We ran r2SCAN+rVV10 on Ac4GeSe3 (I4/mmm) and found that its bulk modulus is 65 GPa.

We ran r2SCAN+rVV10 on ordered Hg0.5Cd0.5Se (P-4m2) and found that its bulk modulus is 54 GPa.

We ran r2SCAN meta-GGA on Li7W5O16 (Cm) and found that its bulk modulus is 118 GPa.

When Bi3InS6 (P21/m) (spin polarisation off) is calculated with r2SCAN+rVV10, the bulk modulus is 42 GPa.

When CaAl2 (Imma) is calculated with r2SCAN meta-GGA, the bulk modulus is 55 GPa. When CaAl2 (Fd-3m) is measured, the bulk modulus is 47 GPa.

We ran r2SCAN meta-GGA on Cu4Al3 (R-3) and found that its bulk modulus is 142 GPa.

We ran r2SCAN+rVV10 on Tl2HfSe3 (P21/m) and found that its bulk modulus is 35 GPa.

When Pd4Ag7Au (P-1) is calculated with r2SCAN+rVV10, the bulk modulus is 142 GPa.

We ran r2SCAN meta-GGA on chalcopyrite lithium indium sulfide (I-42d) and found that its bulk modulus is 41 GPa.

We ran DFT-LDA on ZrGeTe (P4/nmm) and found that its bulk modulus is 106 GPa.

We ran r2SCAN meta-GGA on Ti5TaC5 (Cm) and found that its bulk modulus is 224 GPa.

We ran r2SCAN+rVV10 on Ga15OsSe40 (P1) and found that its bulk modulus is 19 GPa.

We ran r2SCAN meta-GGA on orthorhombic AIS and found that its bulk modulus is 58 GPa. Measurements on AgInS2 (chalcopyrite, I-42d) find a bulk modulus of 54.1 GPa.

When BiZr2O2 (P-3m1) is calculated with r2SCAN+rVV10, the bulk modulus is 144 GPa.

When Fe4Co5Ge (C2/m) is calculated with r2SCAN meta-GGA, the bulk modulus is 199 GPa.

We ran r2SCAN meta-GGA on Mo3Co3C (Fd-3m) and found that its bulk modulus is 246 GPa.